Q: What does r²SCAN give for tetragonal Ca3AlN3 in P4/mmm (uniaxial strain ∥ [001]: -1%) (remark: without LO-TO splitting)?
A: The ω_max(Γ) is 989 cm-1.

Q: What does revTPSS give for cubic MgHg3Te4 in P-43m?
A: The volume is 35.2 Å³/atom.

Task: estimate the MS-B86bl result for tetragonal Ta3W2Nb in P4/mmm.
Answer: N(E) within ~0.2 eV of E_F 0.954 states/eV per atom

Q: What does DSH give for MgZnO2 in P-4m2?
A: The calculated band-gap energy is 5.09 eV.
As measured, Mg0.5Zn0.5O (alloy) has a band gap of 4.5 eV (film).

Q: What does r²SCAN give for rhombohedral Ga2AsSb in R-3m?
A: The Debye temperature (elastic) is 251.4 K.

Task: estimate the HSE result for B5N2P2As in I-4m2 (-2% uniaxial strain along [001]).
Answer: calculated band-gap energy 0.97 eV

Q: What does HSE06+BSE give for monoclinic CsK2Rb2F5 in C2/m (uniaxial strain ∥ [001]: -3%)?
A: The binding energy E_b of the lowest-energy direct exciton is 1.286 eV, the lowest bright exciton energy is 6.507 eV and the refractive index at λ = 589 nm from the Bethe–Salpeter equation is 1.500.

Q: What does r²SCAN give for La2YO3 in P-3m1 (+1.2% biaxial strain in the (0001) plane) (remark: without LO-TO splitting)?
A: The ω_max(Γ) is 373 cm-1.

Q: What does r²SCAN+SOC give for tetragonal HfIn2Tl in I-4m2?
A: The volume is 22.5 Å³/atom.

Q: What does GGA-PBEsol give for monoclinic RbKTl2Br3Cl in Pm?
A: The m_e* is 0.43 m0.

Q: What does SevenNet-0 (machine-learned potential) give for monoclinic Ba2SrCa3Mg6 in C2/m?
A: The polycrystalline transverse sound velocity is 1.862 km s⁻¹ and the Debye temperature (elastic) is 188.4 K.

Q: What does N12 give for tetragonal HfVPd2Si4 in P4/mmm?
A: The calculated band-gap energy is 0.00 eV.

Task: estimate the vdW-DF3-opt2 result for ZnAsP in Cm.
Answer: N(E) within ~0.2 eV of E_F 0.348 states/eV per atom and ⟨v_F⟩ 8.433 10⁵ m/s

Task: estimate the HSE12 result for Ru in Pm-3n.
Answer: frequency of the lowest Γ-point optical mode (negative values denote imaginary frequencies) 70.51 cm-1

Q: What does LAK give for trigonal Sr3SSe2 in P-3m1?
A: The ΔE_f is -2.36 eV atom⁻¹.

Q: What does GGA-PBEsol give for orthorhombic CsKPdI4 in Pmmm (remark: doubtful)?
A: The ε(0) is 6.1.